Computed values

With DFT-HSE06, we obtain for an O vacancy in M-diniobium pentoxide in I4/mmm (Wyckoff 16l, x/a = 0.07, y/b = 0.21, z/c = 0) (remark: further charges may be stable; By its imaginary polar vibration the perfect crystal would distort at 0 K, and these numbers are for the undistorted form) a transition level ε(+2/+1) measured from the VBM of 2.85 eV, a transition level ε(+2/+1) measured down from the CBM of 0.00 eV, a transition level ε(+1/0) measured from the VBM of 2.85 eV and a donor ionization energy (+1/0) of 0.00 eV.

With DFT-r2SCAN, we obtain for a random alloy of Ag1.25Cu0.75ZnSiS4 in Pc a mean Ag–S NN distance of 2.54 Å and a mean Cu–S NN distance of 2.34 Å.

Calculations on Te at the Bi position in half-Heusler HoPdBi with DFT-HSE06 (remark: 4f levels left out) yield a transition level ε(+1/0) measured from the VBM of 0.14 eV and a donor ionization energy (+1/0) of 0.00 eV.

Calculations on La at the Ca position in calcium carbodiimide in R-3m with r2SCAN with HSE06 band edges (remark: further charges may be stable) yield a zero-phonon transition energy for hole capture by the q = -1 defect of 3.82 eV, a reorganisation energy λ for hole capture by a centre of charge -1 of 1.07 eV, an average phonon energy for hole capture in charge state -1 of 94 meV, a lower limit of the Huang-Rhys parameter for hole capture at q = -1 of 11.4, a classical nonradiative hole-trapping barrier (defect charge -1 before capture) of 1.76 eV and a peak photon energy emitted if hole capture by the -1 charge state is radiative of 2.75 eV.